Experiment gives LaMgAl11O19 (hexagonal, P63/mmc) a refractive index of 1.764 (single crystal, along c). r2SCAN shifted to the HSE06 gap gives LaMgAl11O19 [P63mc] a RI (long-wavelength limit) of 1.72, an electronic contribution to the dielectric constant of 2.95, a n(589 nm) of 1.73, a long-wavelength Δn of 0.005, an optical birefringence at 589 nm of 0.005 and an Abbe coefficient of 80.
DFT-r2SCAN gives hexagonal BaAg4Al [P-6m2, hexagonal] a C11 of 84.7 GPa, a C12 of 45.2 GPa, a C13 of 55.6 GPa, a C33 of 99.6 GPa and a C44 of 22.6 GPa.